rhombohedral LaZr$_4$Se$_8$ (space group R$\bar{3}$m, No. 166) / r2SCAN, harmonic / lowest Γ-point optical phonon frequency (r2SCAN, negative if imaginary) 66 cm-1 / largest vibrational wavenumber at the Brillouin-zone centre (r2SCAN, LO shift omitted) 265 cm-1 / lowest cell-doubling phonon frequency (r2SCAN, negative if imaginary) -44 cm-1 / most negative vibrational frequency with the r2SCAN meta-GGA (0 if all frequencies are real) -44 cm-1 / highest frequency in the r²SCAN phonon dispersion 273 cm-1
rhombohedral CaNi$_4$O$_8$ (space group R$\bar{3}$m, No. 166) / r²SCAN / E$_f$ -1.39 eV/atom
orthorhombic Nb$_3$B$_4$(114) slab (space group Immm, No. 71) / r²SCAN / surface energy γ 2.99 J m⁻²
orthorhombic MgZnSe$_2$ (space group Pmn2$_1$, No. 31) / ensemble Monte Carlo (on r2SCAN's valleys corrected by HSE06) / electron drift velocity reduction from E$_{peak}$ to 2E_peak 29 % / peak electron drift velocity 1.84 10⁷ cm/s / applied field needed to bring electrons to 90% of their highest drift velocity 41 kV/cm / μ$_e$ along the field (Monte Carlo) 540 cm²/(V s) / field E$_p$ at the maximum of the electron velocity-field characteristic 54 kV/cm / mean electron energy ⟨E⟩ (F = 100 kV/cm) 0.830 eV
Mg4TeS3 (space group Pm-3m) / HSE / atomic volume 19.9 Å^3/atom
monoclinic BaSrCoN$_2$(31$\bar{2}$) slab (space group C2/m, No. 12) / r²SCAN / surface energy γ 0.58 J m⁻²
LuWO4 (space group P2/c) / r2SCAN+U, with HSE06's ε∞ / wavenumber of the highest vibrational mode at the Brillouin zone center with TO–LO splitting 828 cm-1 / maximum refractive index n over all polarization directions 2.20
orthorhombic Ca$_2$ZrO$_4$ (space group Pbam, No. 55) / Boltzmann equation in the hybrid HSE06 / relative coherence contribution to the lattice thermal conductivity at room temperature (BTE, HSE06) 5.52 % / highest-to-lowest directional ratio of lattice thermal conductivity κ$_l$ at room temperature obtained by solving the BTE with HSE06 2.14 / smallest principal value of the HSE06 BTE lattice thermal conductivity tensor at room temperature 6.03 W/(m·K) / mean relative phonon linewidth at room temperature (HSE06) 2.2 % / mean phonon thermal conductivity at room temperature from Boltzmann transport with the HSE06 hybrid functional 8.40 W/(m·K)